According to DFT (PBEsol), ordered ZnS0.875Se0.125 [P3m1, trigonal] (pressurized to 20 GPa) has a change in volume of -16.14 %.